{"compound": "CuInSiSe4", "space_group": "I-4, No. 82", "method": "r2SCAN", "energy of formation [eV/atom]": -0.5}
{"compound": "Cu2YBiO6", "space_group": "R3, No. 146", "method": "PET-OMat-S (machine-learned potential)", "bulk modulus [GPa]": 117}
{"compound": "ZrS", "space_group": "P4/nmm", "method": "WC", "remark": "doubtful", "mean Fermi velocity [10⁵ m/s]": 5.045}
{"compound": "SnS", "space_group": "Cmc21", "system": "at 2 GPa", "method": "r²SCAN+rVV10", "longest distance from Sn to its first shell of neighbours [Å]": 2.666, "change in volume [%]": -5.776}
{"compound": "Ge2C", "space_group": "Imm2", "method": "r2SCAN", "volume [Å³/atom]": 15}
{"compound": "CaPb3Te2Br4", "space_group": "Pm, No. 6", "method": "HSE06", "remark": "doubtful: it includes the strain energy of another functional's geometry", "energy of mixing from Pb2TeBr2 and Ca2TeBr2 in the R-3m structure [meV/atom]": -6.062}
{"compound": "Y4BiAsO4", "space_group": "Cmmm, No. 65", "method": "PBEsol", "transverse speed of sound in a polycrystal [km/s]": 2.418, "elastic Debye temperature [K]": 303.0}
{"compound": "MgZnS2", "space_group": "P-4m2, No. 115", "method": "DD-r²SCANH", "calculated band gap [eV]": 4.5}